ZrTiCl8 (P2)
functional: LDA
ΔEf: -2.1 eV per atom

Si3C2Ge (P3m1), As substituting for Ge, 1 in 4
functional: GGA-PBE
remark: doubtful: it includes the strain energy of another functional's geometry
ΔE_sub: 1.1 eV